trigonal Ca4Mg2Sb2S3 (space group P-3m1)
functional: HSE
calculated least direct gap: 2.15 eV
calculated band gap with spin-orbit coupling: 1.18 eV

monoclinic Cu-Sn compound Cu5Sn4 (space group C2)
functional: r²SCAN
volume: 17.6 Å³/atom

monoclinic LiMgMnIn14As16 (space group C2)
functional: r²SCAN
shear modulus: 25 GPa
Young's modulus: 66 GPa

Sc2WO6 (space group P212121)
functional: HSE
calculated band gap: 4.60 eV

monoclinic B7AsP6 (space group C2)
functional: r²SCAN
shear modulus: 168 GPa
Young's modulus: 377 GPa

hexagonal ordered Ga0.25Al0.75N (space group P6_3mc)
functional: rev-vdW-DF2
formation energy: -1.31 eV/atom

TiFeIrAl (space group F-43m), (111) surface, no spin
functional: r²SCAN
remark: may be polar
surface energy: 3.23 J/m2

monoclinic silver bismuth telluride AgBi2Te4 (space group C2/m)
functional: r²SCAN
magnetic moment: 0.00 μB/atom

hexagonal tungsten molybdenum carbide WMo2C3 (space group P6_3/mmc)
functional: r²SCAN
bulk modulus: 351 GPa

TaPd5Te2 (space group I4/mmm), (001) surface
functional: r²SCAN
surface energy: 0.12 J/m2

trigonal KSc24B12Sb6N15 (space group P-31m)
functional: GGA-PBEsol
magnetic moment: 0.00 μB/atom

trigonal Ti-Mo-Sn compound Ti11MoSn6 (space group P-31m)
functional: r²SCAN
magnetic moment: 0.00 μB/atom

orthorhombic Er-Pd-Ga compound ErPdGa2 (021) (space group Cmcm)
functional: r²SCAN
work function: 3.65 eV

SrAgAsO4 (space group Cmcm)
functional: r²SCAN
density: 5.22 g/cm³
energy above competing phases: 37 meV/atom
cohesive energy: 4.51 eV/atom

alpha-magnesium pyrovanadate
functional: r²SCAN
shear modulus: 57 GPa
Young's modulus: 143 GPa

monoclinic copper phosphide CuP15 (space group P2_1/c)
functional: r²SCAN
formation energy: -0.05 eV/atom

monoclinic Rb7Ce3EuGdS12 (space group P2)
functional: r²SCAN+rVV10
formation energy: -1.93 eV/atom

tetragonal Zn2SiS4 (space group I-4)
functional: r²SCAN
formation energy: -0.87 eV/atom

rhombohedral bismuth platinum telluride Bi4PtTe3 (space group R-3m)
functional: r²SCAN+D4
bulk modulus: 36 GPa

orthorhombic Ga3SbO6F2 (space group Cmmm)
functional: G0W0 from r²SCAN (with r²SCAN's spin-orbit coupling added)
calculated least direct gap by G0W0 with spin-orbit coupling: 4.25 eV
calculated excess of the least direct gap over the band gap by G0W0 with spin-orbit coupling: 0.00 eV

Y3Mg2AlSi2O12 garnet (space group I4_1/acd)
functional: r²SCAN+U, scaled to measurement
energy of Mn²⁺'s emission from r2SCAN+U: 1.72 eV

Lu2MgHfO6 (space group P21/c)
functional: r²SCAN
static dielectric constant: 22.2

tetragonal scandium gallium nitride Sc6GaN6 (space group I4/mmm)
functional: r²SCAN
density: 4.57 g/cm³
energy above competing phases: 109 meV/atom
cohesive energy: 6.18 eV/atom

monoclinic ordered AgGaTe1.5S0.5 (space group C2), H interstitial
functional: r²SCAN+rVV10, against HSE06's band edges
defect's deepest level, from the nearer band edge: 0.54 eV
defect's donor level, below the conduction-band bottom: 0.54 eV
defect's acceptor level, above the valence-band top: 0.89 eV
formation energy of interstitial H⁺ at the valence-band top: 0.93 eV

SrLu2O4 (space group Cmcm)
functional: r²SCAN
volume: 14.1 Å³/atom

tetragonal BaAgTeF (space group P4/nmm)
functional: r²SCAN+rVV10
bulk modulus: 49 GPa

tetragonal lanthanum arsenate (LaAsO4) (space group I4_1/a), (001)-oriented surface, against: GaN
functional: r²SCAN
semilocal ionisation energy: 7.44 eV
semilocal electron affinity: 2.44 eV

rhombohedral gold titanium nitride Au2Ti6N5 (space group R-3m)
functional: r²SCAN
energy above competing phases: 27 meV/atom
states at Fermi level: 0.56 per eV per atom

rhombohedral NiZr8As4Te8 (space group R3m)
functional: r²SCAN
formation energy: -1.11 eV/atom

epsilon-NiIn
functional: RPBE
remark: on (0001)
potential of zero charge in RPBE: -0.49 V
double layer's capacitance in RPBE: 17.8 μF/cm²

rhombohedral strontium nitride fluoride (Sr2NF) (space group R-3m)
functional: derived from HSE06, and from the study of doping limits (r²SCAN, against HSE06's band edges)
span between the two doping limits: 1.10 eV

orthorhombic SnSi23O48 (space group Cmmm)
functional: r²SCAN
volume: 8.0 Å³/atom